Calculated properties

| Compound | Case | Functional | Remark | Isotropic ⁶⁹Ga hyperfine coupling a [MHz] | Axial ⁶⁹Ga hyperfine coupling b (A∥ = a + 2b) [MHz] |
|---|---|---|---|---|---|
| wurtzite GaN | vacancy–As complex (V(N)–As(N)), charge 0, spin 1/2, about Cs symmetry, nucleus: Ga with 3 N at 1.94 to 1.99 Å, with the most spin, mean of 2 alike | r²SCAN on HSE06 geometries | the isotropic part lacks core polarization; in a test radical the isotropic part was over 25% off the all-electron value | 774 | 37.2 |